First-principles data

## a-InGaZnO4, O atom (bonded to 1 In, 1 Ga and 1 Zn; 2.93 Å from the defect) at interstitial H (charge -1; as H on metal; nearest metals Ga at 1.7 Å, Zn at 1.8 Å, Ga at 2.9 Å, Zn at 2.9 Å and Ga at 3.2 Å)
r2SCAN results
remark: such values missed their lab check; a learned potential made the glass; usually not the lowest form at this charge
¹⁷O quadrupole coupling constant (C_Q): 5.82 MHz
EFG asymmetry parameter η: 0.53